{"compound": "Ge-doped polar orthorhombic ZrO2 (Pca2₁) with Ge on 6.25% of cation sites", "system": "Zr30Ge2O64 SQS supercell, one configuration, matched to the polar phase's (001) plane at -3% biaxial strain, own lowest-energy orientation", "method": "LDA", "remark": "not checked against measurements", "min(a_pc, b_pc, c_pc) [Å]": 4.848, "b_pc (a_pc ≤ b_pc ≤ c_pc) [Å]": 5.071, "longest cell edge in the pseudocubic setting [Å]": 5.277}